formula; symmetry; system; theory; remark; result; measured
RhIn2; P-62m, No. 189; (10-10) facet, 12.8 Å film; r²SCAN; -; average DOS within approximately ±0.2 eV of the Fermi level 0.460 states/eV per atom; -
VWAsP; Pmn2_1, No. 31; (010) facet, 5.7 Å film; r²SCAN; -; E_vac − E_F 4.96 eV; -
CsH4AlO2F4; C2/c, No. 15; neutral H self-interstitial, 24-atom cell; AM05; doubtful: differences from other cells or methods may come from unequal k-meshes, smearings or other settings; maximum local spin moment 0.364 Bohr magnetons; -
SrCa2Mg2Ga2; R-3m, No. 166; -; BEEF-vdW; doubtful: it includes the strain energy of another functional's geometry; formation energy per atom -0.25 eV atom⁻¹; -
La2AgAuGa4; Amm2, No. 38; -; PBEsol; -; "polycrystalline P-wave velocity 4.073 km s⁻¹; transverse sound velocity v_t of the polycrystalline aggregate 2.277 km s⁻¹; Debye temperature derived from elastic moduli 276.1 K"; -
TlCuMnSe2; I-4m2, No. 119; neutral Mn-on-Cu antisite, 25-atom cell; r²SCAN; not the ground state; "total magnetic moment per cell 29 Bohr magnetons; maximum local spin moment 4.309 Bohr magnetons"; -
Zr3NiCu2Al3; P-62m; (10-10) surface, 5.6 Å film; BEEF-vdW; doubtful: it includes the strain energy of another functional's geometry; γ_surf 2.08 J m⁻²; -
PtPdSi; Amm2, No. 38; (010) facet, 9.3 Å film; PET-OMAD-S (machine-learned potential); doubtful: the cells may differ in a second way, such as a distortion that only some of them made, so their differences needn't come from the stated change; γ_surf 2.05 J m⁻²; -
Ca2SnTe3; Immm, No. 71; -; r2SCAN-L; doubtful: it includes the strain energy of another functional's geometry; formation energy per atom -1.30 eV atom⁻¹; -
LaLuCu2O6; R32, No. 155; -; SevenNet-0 (machine-learned potential); -; average volume per atom 11.2 Å³/atom; -
MgAl2O4 spinel; Fd-3m; -; r²SCAN; -; a-axis length 8.084 Å; a = 8.09 Å
Ni2Cu; I4_1/amd, No. 141; (001) facet, 15.7 Å film; r²SCAN; -; magnetic moment per atom 0.39 μB per atom; -
GaAlSb2; Pmm2, No. 25; Cd-for-Ga substitution (site 3 of 3), 1 in 6; r²SCAN; -; "calculated max. energy gap near E_F 0.646 eV; calculated HOMO-LUMO gap 0.000 eV"; -
Sn5Ge4Si3; P3m1, No. 156; -; r²SCAN; -; "a-axis length 4.215 Å; unit cell dimension c 21.05 Å"; -
SnGeO4; I41md; (100) surface, 9.8 Å film; HSE06; -; calculated minimum direct band gap 2.615 eV; -
Hf2SiGeO8; I-4m2; -; PBEsol; -; formation energy per atom -3.01 eV atom⁻¹; -
Sr2RuH6; Fm-3m, No. 225; -; HSE06; -; "shear modulus (VRH average) 34.99 GPa; E_Hill 85.92 GPa; single-crystal elastic constant C11 110.1 GPa; single-crystal elastic constant C12 23.88 GPa; single-crystal elastic constant C44 30.42 GPa; isotropic Poisson ratio (VRH) 0.228"; -
Ir2Zn2B; P4/mbm, No. 127; (100) facet, 11.3 Å film; r²SCAN; -; γ_surf 2.45 J m⁻²; -
Cd3Zn3SeTe5; P1, No. 1; In-for-Cd substitution (site 2 of 3), 1 in 6; PET-OMAD-S (machine-learned potential); -; ΔE_sub 0.42 eV; -
Ba3SiO5 (tribarium silicate); I4/mcm, No. 140; Cs-for-Ba substitution (8-fold site), 1 in 12; r2SCAN+D3(BJ); doubtful: the moment doesn't fit the electron count, so bands are partly filled on this k-mesh; "total magnetic moment per cell 0.826 Bohr magnetons; maximum local spin moment 0.314 Bohr magnetons"; -
NbRu2NiAl2; Amm2, No. 38; (010) facet, 8.4 Å film; r2SCAN+rVV10; -; E_vac − E_F 4.75 eV; -
AgMnO4 (silver permanganate); P2_1/c, No. 14; (010) facet, 4.2 Å film; r²SCAN; -; γ_surf 0.24 J m⁻²; -
GaAl2As3; Pmn2_1, No. 31; (100) facet, 8.0 Å film; HSE06; -; "mean distance to the closest neighbouring atom 2.435 Å; film thickness (nucleus to nucleus) 6.518 Å; minimum distance between any two atoms 2.422 Å"; -
ZrS (zirconium monosulfide); P4/nmm, No. 129; (100) facet, 8.9 Å film; HSE06; doubtful: it includes the strain energy of another functional's geometry; γ_surf 1.28 J m⁻²; -